DFT results

Formula  Space group  Functional  Formation energy [eV per atom]
CsHg  P-1, #2  DFT (PBEsol)  -0.22